Computed values

With rev-vdW-DF2, we obtain for an ordered monolayer of the amine C12H27N (R-NH2 → RNH2*, R = dodecyl) on clean Au(111) (4.58 molecules per nm², 1 per cell) (remark: not checked against measurements; without the herringbone reconstruction) a SAM formation energy per molecule vs the unfunctionalized surface and gas-phase precursor (negative if exothermic) of -1.42 eV, a grafting energy per unit area from the vapour onto the ungrafted surface (negative = favourable) of -6.5 eV/nm² and a work function Φ of the uncoated substrate of 5.44 eV.

Calculations on a surface Ge atom (bonded to 3 Ge, and to N of the adsorbate; 0.4 Å below the adsorbate-free surface's top heavy atom) beside the adsorbed product of the step ZrCp(NMe2)3 → Zr(C5H5)(NMe2)2* + NMe2* on bare Ge(100), with buckled dimers (p(2×2)) (coverage 0.78 per nm²) with PBEsol ΔSCF on r²SCAN+rVV10 geometries (remark: its lab check passed, but had no case like this; a 3p hole stands in for the 3d one; the product may have lower forms) yield a Ge 3d5/2 core ionization energy (relative to the vacuum level of the surface with no adsorbate, calibrated using one experimental peak) of 33.79 eV and a Ge 3d5/2 chemical shift referenced to the substrate's own Ge 3d5/2 line of -0.03 eV.

With HISS, we obtain for a near-interface Si dangling-bond defect (two Ge neighbors, one O neighbor) in HfO₂/SiO₂/strained Si₀.₇₅Ge₀.₂₅(001) (lattice-matched in plane to Si) (0.4 Å into the Si0.75Ge0.25 from interface 4, the lower (001) face of Si0.75Ge0.25 against SiO2, total charge 0, reaction: Si-H + H2S → Si-SH + H2) (remark: one path at one site in one model; more than one step, with one saddle converged; not checked against measurements) an E_a (forward) of 1.75 eV.

With r²SCAN+rVV10 on rev-vdW-DF2 geometries, we obtain for an ordered monolayer of the sulfonic acid C12H26O3S (R-SO3H → RSO3* + H*, R = dodecyl, H* on a surface anion) on adsorbate-free monoclinic ZrO₂(001) surface (2.48 molecules per nm², 2 per cell) (remark: this kind of calculation missed its lab check; such changes were mostly too negative; the surface may rebuild to a lower form; includes a rearrangement of the surface) a coating-induced work function change Δφ from the vacuum level shift under flat-band conditions of -1.01 eV.

Calculations on wurtzite AlN with Zn on 8.33% of the cation sites and Zr on 8.33% of the cation sites ((0001) film at -3% biaxial strain, one quasi-random Al40Zn4Zr4N48 cell, uniform polarization reversal through the layered hexagonal structure) with DFT-PBEsol (remark: not checked against measurements) yield a barrier height for polarization switching of 547.6 meV per formula unit, an energy offset of the reversed-polarization state from the starting state, without dopant migration of 4.9 meV per formula unit and a half the switched polarization along c of 140.9 μC/cm².

Calculations on Ga_Si–Zr_Si in low quartz (silicon(IV) oxide) (net spin 2 μB at charge +1 and 1 μB at charge 0, in a metastable form at charge +1) with HISS (remark: the same atoms are lower as another defect) yield a configuration-coordinate difference ΔQ between the q = +1 and q = 0 equilibrium geometries of 3.49 amu^½ Å and a largest atom displacement on changing charge state, +1/0 of 0.31 Å.

Calculations on gaseous SnH3(NEt2) (name: (diethylamido)trihydridotin) with G0W0@ωB97X-D3(BJ)//ωB97X-D3(BJ) yield a BE of occupied level 1 (levels counted from the highest, degeneracies grouped) of 8.2 eV.

Calculations on an O atom (bonded to 3 Ga; 3.79 Å from the defect) at an O vacancy (charge +2; the missing O was bonded to 3 Ga; nearest metals Ga at 2.1 Å, Ga at 2.4 Å, Ga at 3.0 Å, Ga at 3.1 Å and Ga at 3.6 Å) in amorphous In-Ga oxide (In:Ga = 1:5) with HSE06 on r²SCAN geometries (remark: such values missed their lab check; a learned potential made the glass; includes a lasting rearrangement of the glass) yield a ¹⁷O quadrupole coupling constant (C_Q) of 5.21 MHz.

Calculations on Pt dissolved in ruthenium monosilicide [Pm3̄m] (rich limits set by the pure elements or spontaneous vacancies, ignoring other compounds) with DFT (r2SCAN) (remark: this method missed its lab check; may not be converged with the cell's size; this route is in doubt) yield a Ru-rich equilibrium activation enthalpy of diffusion via V_Ru, with its most stable site as the zero of energy of 4.58 eV and an equilibrium E_a for Ru-vacancy-assisted diffusion from the ground-state site, Si-rich of 4.32 eV.

Calculations on a surface Cu atom (bonded to 8 Cu, and to Si and I of the adsorbate; 0.1 Å above the adsorbate-free surface's top heavy atom; one of 2 alike) beside reacted SiH2I2 (split into SiH2 (on Cu) and 2 × I (on Cu)) on clean Cu(100) (coverage 0.99 per nm²) with r²SCAN+rVV10 (remark: other products may be lower) yield a min. Cu-Cu bond distance of 2.49 Å, a Cu-Cu bond length (max) of 2.65 Å, an interatomic distance of the Cu-Si bond (substrate to adsorbate) of 2.34 Å and an interatomic distance of the Cu-I bond (substrate to adsorbate) of 2.83 Å.

With DD-r²SCAN, we obtain for N_O–Zr_La in hexagonal lanthanum sesquioxide (in its lowest form at each charge) (remark: the supercell may bias an open shell's anisotropy; not checked against measurements) a change in formation energy per unit tensile biaxial strain in the (001) plane for charge state +3 with the Fermi level at the valence band maximum of 13 meV/%, a lowest slope of formation energy vs. tensile strain among defect orientations, uniaxial stress along [100], charge +3, Fermi level at the valence band maximum of -23 meV/% and a maximum strain derivative of the defect formation energy over orientations, uniaxial tension along [100], charge state +3, Fermi level at the VBM of 27 meV/%.

With r²SCAN+rVV10, we obtain for Ir_Al in In₃AlAs₄ (indium aluminum arsenide) [P4̄3m] (an ordered alloy) a net atomic charge of Ir from Bader analysis, defect charge state +2 of -0.21 e and a net atomic charge of Ir from Bader analysis, defect charge state +1 of -0.22 e.